First-principles data

r²SCAN predicts that the (11-20) surface of Ru5Co3 (P3m1) (6.6 Å film) (remark: doubtful) has a WF of 4.38 eV.